Computed values

formula & space group & system & method & result & measured \\
\hline
methyl cyanide & P2$_{1}$/c & - & r2SCAN+D3(BJ) & softest optical mode frequency at q = 0 (negative if unstable) 80.41 cm-1 & - \\
MgRuIn & Amm2 & - & LDA+SOC & calculated electronic band gap 0.0 eV & - \\
dihafnium sulfide & P6$_{3}$/mmc & [0001], [11$\bar{2}$0] shear strain component = +1.5% & WC & density of states within about 0.2 eV of the Fermi energy 0.473 states/eV per atom & - \\
CdI2-type hafnium(IV) telluride & - & -1.2% biaxial strain parallel to (0001) & r2SCAN+D3(BJ) & lattice strain perpendicular to the (0001) planes 0.622 % & - \\
titanium(IV) sulfide & P6$_{3}$mc & - & DFT-HSE06 & electron band mass 0.70 m_0 & TiS2 (C6, P-3m1): electron mass 1.5 m_e (single crystal, 9e+20 carriers per cm³, 298 K, n-type, Ti-rich) \\
SiSSe & Pm & - & DFT (LDA) & energy relative to the ordered Pmm2 structure -3.882 meV atom⁻¹ & - \\
monoclinic Sn2SeSO10 & C2 & - & DFT-PBEsol & calculated min. direct gap 2.261 eV & - \\
silver indium ditelluride & Pca2$_{1}$ & - & DFT-r2SCAN & E$_{onset}$ (α = 10 μm⁻¹) 1.509 eV; reflectivity at 589 nm 30.50 %; refractive index at 589 nm 3.081; k (589 nm) 1.038; refractive index at 193 nm 1.370; k (193 nm) 1.987 & AgInTe2 (chalcopyrite, I-42d): refractive index 3.4 \\